{"formula": "one H atom captured in an O vacancy in a-InGaSnO_x (In:Ga:Sn = 4:1:1)", "case": "charge 0, H coordinated by Ga at 1.74 Å and In at 1.94 Å, nearest-neighbour O of H at 2.76 Å", "xc": "r2SCAN", "remark": "a learned potential made the glass", "net Bader charge of H [e]": -0.48}
{"formula": "one H atom captured in an O vacancy in a-InGaSnO_x (In:Ga:Sn = 1:1:1)", "case": "charge state 0, H bonded to Ga (1.58 Å), closest O 2.47 Å away from H", "xc": "r2SCAN", "remark": "a learned potential made the glass", "net Bader charge of H [e]": -0.41}